Computed values

We ran DFT-r2SCAN on WVC₂ (Pmm2, orthorhombic) and found that its a-axis lattice constant is 2.766 Å, its cell length b is 2.875 Å, its unit-cell edge length c is 4.972 Å, its ρ_calc is 10.87 g/cm^3, its mean NN distance is 2.151 Å and its shortest center-to-vertex distance in the W coordination polyhedron is 2.167 Å.

When LiBiHf₂O₆ (P4/mmm, tetragonal) is calculated with DFT-PBE, the a-axis lattice constant is 4.093 Å, the unit-cell edge length c is 8.276 Å, the ρ_calc is 8.012 g/cm^3 and the mean NN distance is 2.212 Å.

When RuCo₂NiSi₈ (R3m, rhombohedral) is calculated with DFT-r2SCAN, the a-axis lattice constant is 3.776 Å, the unit-cell edge length c is 38.35 Å, the ρ_calc is 5.283 g/cm^3, the mean NN distance is 2.295 Å, the shortest center-to-vertex distance in the Si coordination polyhedron is 2.231 Å and the longest Si–neighbour distance in the first coordination sphere is 2.720 Å.

We ran DFT-PBE on hexagonal WC (P-6m2) (+3% biaxial strain in the (0001) plane) and found that its a-axis lattice constant is 3.012 Å, its unit-cell edge length c is 2.820 Å, its ρ_calc is 14.68 g/cm^3, its mean NN distance is 2.239 Å, its shortest center-to-vertex distance in the C coordination polyhedron is 2.239 Å and its longest C–neighbour distance in the first coordination sphere is 2.239 Å. Experiment gives unstrained WC (hexagonal, P-6m2) a density of 15.77 g/cm³ (theoretical). Experiment gives unstrained WC (δ-WC, hexagonal, P-6m2) a = 2.906, c = 2.839 Å (298 K).

When ordered TlAlS₀.₅Se₁.₅ (P3m1, trigonal) (-1.6% [11̄00] uniaxial strain) is calculated with PBE+D3(BJ), the a-axis lattice constant is 3.826 Å, the unit-cell edge length c is 16.21 Å, the ρ_calc is 5.852 g/cm^3, the mean NN distance is 2.545 Å, the shortest center-to-vertex distance in the Al coordination polyhedron is 2.462 Å and the longest Al–neighbour distance in the first coordination sphere is 2.641 Å.

We ran DFT-r2SCAN on Fe₃NiB₂ (Cmcm, orthorhombic) ((001)-plane biaxial strain: -2%) and found that its a-axis lattice constant is 6.967 Å, its cell length b is 7.120 Å, its unit-cell edge length c is 4.260 Å, its ρ_calc is 7.790 g/cm^3, its mean NN distance is 2.118 Å and its shortest center-to-vertex distance in the Fe coordination polyhedron is 2.142 Å.

When a sheet of Ga3P3H2 is calculated with DFT-PBEsol, the a-axis lattice constant is 3.841 Å and the z_max − z_min of the atomic positions is 10.09 Å.

We ran DFT-PBE on Si7C3Ge4 (R3m) and found that its a-axis lattice constant is 3.566 Å, its unit-cell edge length c is 62.83 Å, its ρ_calc is 3.767 g/cm^3 and its mean NN distance is 2.111 Å.